DFT results

Ga2AsBi (R3m), Sb replacing As, 1 in 13 by MACE-MPA-0 (machine-learned potential) → substitution energy 0.14 eV